First-principles data

Crystal  Symmetry  Theory  Remark  Result
orthorhombic GaSCl  Amm2  HSE06+D3  -  cell volume per atom 28.1 Å^3/atom
tetragonal Ni4PdCo2Ru  P-4m2  optPBE-vdW  -  magnetic moment 0.60 μB/atom
CoPO  P213  DFT-PBEsol  -  average electron effective mass 1.72 m_0
orthorhombic Ni3Pt2Rh3Fe8  Amm2  DFT-r2SCAN  doubtful: it relaxed to a cell whose proportions differ from the given one's by over 8%  heat of formation -0.16 eV per atom